DFT results

Compound  Symmetry  Theory  Result
orthorhombic BaMgSe2  Cmcm, orthorhombic  r²SCAN+rVV10  mean Bader charge (Ba) 1.47 e; mean Bader charge (Mg) 1.65 e; mean Bader charge (Se) -1.56 e
triclinic Ti6PdN  P-1, triclinic  DFT (r2SCAN)  mean Bader charge (Ti) 0.71 e; mean Bader charge (Pd) -2.28 e; mean Bader charge (N) -1.97 e
triclinic C7H11N3O2S  P-1, triclinic  r²SCAN+rVV10  mean Bader charge (C) 0.38 e; mean Bader charge (H) 0.06 e; mean Bader charge (O) -0.52 e; mean Bader charge (N) -0.76 e; mean Bader charge (S) -0.02 e
orthorhombic LaCu2AlS4  I222, orthorhombic  DFT (r2SCAN)  mean Bader charge (La) 1.97 e; mean Bader charge (Cu) 0.46 e; mean Bader charge (Al) 2.35 e; mean Bader charge (S) -1.31 e
tetragonal Ca2Pd5Al2Sn  P4/mbm, tetragonal  DFT (r2SCAN)  mean Bader charge (Ca) 1.39 e; mean Bader charge (Pd) -1.28 e; mean Bader charge (Al) 1.64 e; mean Bader charge (Sn) 0.34 e
monoclinic SrMgI4  P2/m, monoclinic  r²SCAN+rVV10  mean Bader charge (Sr) 1.52 e; mean Bader charge (Mg) 1.68 e; mean Bader charge (I) -0.80 e
monoclinic KCu3Se2  C2/m, monoclinic  DFT (r2SCAN)  mean Bader charge (K) 0.80 e; mean Bader charge (Cu) 0.30 e; mean Bader charge (Se) -0.85 e
Cu2FeGeS4  Pmn21  DFT (r2SCAN)  mean Bader charge (Cu) 0.56 e; mean Bader charge (Fe) 1.06 e; mean Bader charge (Ge) 1.33 e; mean Bader charge (S) -0.88 e